Simulation summary

| Crystal | Space group | Functional | Mean Bader charge (Ca) [e] | Mean Bader charge (N) [e] | Mean Bader charge (I) [e] |
|---|---|---|---|---|---|
| CaN2I2 | C2/m | r²SCAN+rVV10 | 1.52 | -0.01 | -0.75 |